First-principles data

Calculations on Re at the Ga position (Re(Ga)) in chalcopyrite silver gallium selenide (substitution level 1/8) with DFT-LDA (remark: doubtful: it includes the strain energy of another functional's geometry) yield a substitution energy of 4.14 eV.

With r2SCAN+SOC, we obtain for Sn substituting for Si (site 1 of 3) in PtNi2Si3 (R3m) (1 in 12) a substitution energy of 0.46 eV.

Calculations on Co at the Pt position (Co(Pt)) (site 1 of 3) in Zr₃Pt₄ (R-3) (substitution level 1/16) with AM05 (remark: doubtful: it includes the strain energy of another functional's geometry) yield a substitution energy of 1.15 eV.

With r2SCAN meta-GGA, we obtain for Pd substituting for Cu (8-fold site) in Sr5Cu3 (Fmmm) (1 in 12) a substitution energy of -1.38 eV.

With SCAN+rVV10, we obtain for As at the Nb position (As(Nb)) in tetragonal lanthanum niobate (substitution level 1/10) (remark: doubtful: it includes the strain energy of another functional's geometry) a substitution energy of 5.11 eV.

With DFT (PBEsol), we obtain for Al at the Ga position (Al(Ga)) in Y₂Ir₃Ga (R-3m) (substitution level 1/4) a substitution energy of -0.44 eV.

With WC, we obtain for As substituting for Ti in C15 TiCo2 (Fd-3m) (1 in 8) (remark: doubtful: it includes the strain energy of another functional's geometry) a substitution energy of 1.92 eV.

Calculations on Zn at the Al position (Zn(Al)) in TaRuCoAl (F-43m) (substitution level 1/8) with SevenNet-l3i5 (machine-learned potential) yield a substitution energy of 1.23 eV.

Calculations on Bi at the Si position (Bi(Si)) in beta-K2SO4-type barium orthosilicate (substitution level 1/4) with HSE06 hybrid DFT yield a substitution energy of 8.82 eV.

With PBEsol+D3(BJ), we obtain for Br substituting for S (site 2 of 3) in wurtzite-stannite Cu2CdGeS4 (Pmn21) (1 in 16) (remark: doubtful: it includes the strain energy of another functional's geometry) a substitution energy of 1.08 eV.

Calculations on Zn at the Al position (Zn(Al)) (site 3 of 3) in Sr₂Au₃AgAl₄ (C222) (substitution level 1/12) with r2SCAN meta-GGA yield a substitution energy of 0.28 eV.

With DFT-LDA, we obtain for substitutional Mo (Mo(Ge)) (site 2 of 2) in 4H-germanium (substitution level 1/32) (remark: doubtful: it includes the strain energy of another functional's geometry) a substitution energy of 3.31 eV.

With optPBE-vdW, we obtain for Sb at the Te position (Sb(Te)) (site 3 of 4) in Mo₃VTe₈ (P-6m2) (substitution level 1/24) a substitution energy of 1.07 eV.

With HSE06 hybrid DFT, we obtain for Pb at the As position (Pb(As)) (5-fold site) in LaAs₅ (P2₁/m) (substitution level 1/30) (remark: doubtful: it includes the strain energy of another functional's geometry) a substitution energy of 0.76 eV.

With vdW-DF2, we obtain for Ga substituting for In (site 1 of 3) in In2S3 (I41/amd) (1 in 16) (remark: doubtful: it includes the strain energy of another functional's geometry) a substitution energy of 0.18 eV.

Calculations on Ni at the Pd position (Ni(Pd)) (12-fold site) in Pd₅AgSi (P4/mmm) (substitution level 1/20) with DFT (PBEsol) yield a substitution energy of 0.70 eV.